DFT results

Compound & Case & Theory & Remark & Result \\
\hline
CC(O)O* → CO2* + C* on Mo(321) & - & optB88-vdW//rev-vdW-DF2 & not checked against measurements & energy of reaction with all species adsorbed separately 0.05 eV \\
surface step CH3C(CH2)C(CH2)CH2* + O* → CH3C(CH)C(CH2)CH2* + OH* on the (10-15) face of ruthenium & - & optB88-vdW//rev-vdW-DF2 & not checked against measurements & energy of reaction with all species adsorbed separately 0.30 eV \\
amorphous SiO2 with 4.1 OH/nm² & reaction O-H* + Hf(OiPr)4 → O-Hf(OiPr)3* + iPrOH (Hf(OiPr)4 = tetraisopropoxohafnium) at a full inhibitor layer of (dimethylamino)trimethylsilane (bound by SiMe3(NMe2) + H* → SiC3H9* + C2H7N; 2.8 per nm²), less one molecule per cell,, A = 1.45 nm² per cell & r2SCAN+rVV10 & not checked against measurements; one patch of a glass that a learned potential made; the slab has a lower form & ΔE_r for forming the adsorbed products from the non-interacting reactants -1.46 eV; E(separated products) − E(separated reactants) -0.42 eV \\